{"formula": "SrAl2B2O7", "sg": "#155", "xc": "PBEsol", "static dielectric constant": 5.5}
{"formula": "VWIrAu", "sg": "#47", "xc": "r²SCAN", "N(E) within ~0.2 eV of E_F [states/eV per atom]": 0.625, "average v_F [10⁵ m/s]": 4.115, "directionally averaged bare plasma frequency [eV]": 5.201, "direction-averaged ρλ [10⁻¹⁶ Ω m²]": 10.26}
{"formula": "AlNbO4", "sg": "#65", "xc": "PBEsol", "incompressibility [GPa]": 222}
{"formula": "Fe4As3PTe4", "sg": "P1", "xc": "MACE-MPA-0 (machine-learned potential)", "volume [Å^3/atom]": 17.5}
{"formula": "NbCoGa2", "sg": "P4/mmm", "xc": "HISS", "volume [Å^3/atom]": 14.2}
{"formula": "Sr2CaSe3", "sg": "P-3m1", "xc": "SOGGA", "hole effective mass m_h* harmonically averaged over directions [mₑ]": 0.383, "isotropic shear modulus μ (Hill approximation) [GPa]": 30.70, "Hill-averaged Young's modulus [GPa]": 75.90, "elastic stiffness c11 [GPa]": 86.07, "elastic stiffness c12 [GPa]": 24.59}
{"formula": "LaZn4In", "sg": "#65", "xc": "PBEsol", "longitudinal wave speed c_L in a polycrystal [km s⁻¹]": 4.215, "speed of sound (shear waves, polycrystal) [km s⁻¹]": 2.362, "Debye temperature (elastic) [K]": 293.9}
{"formula": "LaNiON", "sg": "#47", "xc": "HSE03", "calculated electronic band gap [eV]": 0.00}
{"formula": "GaBrI2", "sg": "#12", "case": "at 4.5 GPa", "xc": "rVV10", "calculated electronic band gap [eV]": 1.67}
{"formula": "YSeO", "sg": "#64", "case": "on the lattice of YSO", "xc": "r²SCAN", "average nearest-neighbor distance [Å]": 2.260, "mean first-shell distance ⟨R⟩ for the Se site [Å]": 2.341}
{"formula": "SnGe3Si6", "sg": "Imm2", "case": "+3% biaxial strain in the (100) plane, other dimensions held", "xc": "r²SCAN", "calculated lowest direct bandgap [eV]": 0.188}
{"formula": "CaS2", "sg": "#71", "xc": "PBEsol", "calculated electronic band gap [eV]": 0.00}
{"formula": "BeZnS2", "sg": "P3m1", "xc": "r²SCAN", "volume [Å^3/atom]": 17.0}
{"formula": "Cs2RbI3", "sg": "#164", "xc": "MACE-MPA-0 (machine-learned potential)", "volume [Å^3/atom]": 56.2}
{"formula": "SO2", "sg": "#41", "observed": "SO2 (phase not stated): density 1.928 g/cm³ (82 K)", "xc": "r²SCAN+D3(BJ)", "density ρ [g/cm³]": 2.040, "average nearest-neighbor distance [Å]": 1.443}
{"formula": "La2Sc2InN5", "sg": "R3m", "xc": "rev-vdW-DF2", "remark": "doubtful: it includes the strain energy of another functional's geometry", "formation energy per atom [eV/atom]": -1.29}